| Compound | Space group | Theory | States at the Fermi level [per eV per atom] |
|---|---|---|---|
| Y3AgZn8 | R3m | r2SCAN meta-GGA | 0.44 |